DFT results

According to DFT (r2SCAN), Ti₂CoAl₃ [P4/mmm] has a density ρ of 4.50 g/cm³, an energy above the convex hull of competing phases of 39 meV per atom, a crystal binding energy relative to isolated atoms of 4.62 eV per atom and a Fermi-level density of states of 0.52 per eV per atom.
According to vdW-DF3-opt2, InTe [P6₃/mmc] has a density ρ of 5.60 g/cm³ and an energy above the convex hull of competing phases of 19 meV per atom. When InTe (I4/mcm) is measured, the density is 6.29 g/cm³ (298 K).
At the DFT (r2SCAN) level, α-CaSiO₃ [C2/c] shows a density ρ of 2.92 g/cm³, an energy above the convex hull of competing phases of 17 meV per atom and a crystal binding energy relative to isolated atoms of 6.31 eV per atom. In experiments on CaSiO3 (wollastonite, P-1), the density is 2.883 g/cm³.
According to r2SCAN+rVV10, BeBrCl [C2/m] has a density ρ of 2.86 g/cm³, an energy above the convex hull of competing phases of 11 meV per atom and a crystal binding energy relative to isolated atoms of 3.64 eV per atom.
At the DFT (PBEsol) level, Rb₂NbVO₆ [P2₁/m] shows a density ρ of 4.04 g/cm³.
At the DFT (r2SCAN) level, RbCuTeO₃ [P2₁/m] shows a density ρ of 4.62 g/cm³ and a crystal binding energy relative to isolated atoms of 3.75 eV per atom.
At the DFT (r2SCAN) level, AlVO4 [Fd-3m] shows a density ρ of 3.60 g/cm³, an energy above the convex hull of competing phases of 164 meV per atom and a crystal binding energy relative to isolated atoms of 5.97 eV per atom.
According to r2SCAN+rVV10, KSnCl₃ [Pnma] has a density ρ of 3.19 g/cm³, an energy above the convex hull of competing phases of 2 meV per atom and a crystal binding energy relative to isolated atoms of 3.33 eV per atom.
At the r2SCAN+rVV10 level, ordered Rb₀.₅Na₀.₅Se [P6₃/mmc] shows a density ρ of 3.42 g/cm³, an energy above the convex hull of competing phases of 56 meV per atom and a crystal binding energy relative to isolated atoms of 2.86 eV per atom.
According to DFT (r2SCAN), Be₂PtSe₃ [Cc] has a density ρ of 6.70 g/cm³, an energy above the convex hull of competing phases of 270 meV per atom, a crystal binding energy relative to isolated atoms of 3.97 eV per atom and a Fermi-level density of states of 0.17 per eV per atom.
At the DFT (r2SCAN) level, KNa(IO3)2 [R3] shows a density ρ of 4.02 g/cm³, an energy above the convex hull of competing phases of 18 meV per atom and a crystal binding energy relative to isolated atoms of 3.11 eV per atom.
At the DFT (r2SCAN) level, TiWRe₂ [Fm3̄m] shows a density ρ of 16.58 g/cm³, an energy above the convex hull of competing phases of -70 meV per atom, a crystal binding energy relative to isolated atoms of 7.33 eV per atom and a Fermi-level density of states of 0.27 per eV per atom.